According to EAM (force field), the (010) face of WCo5Pt6 (space group No. 65) (11.3 Å film) has an E_surf of 2.32 J/m2.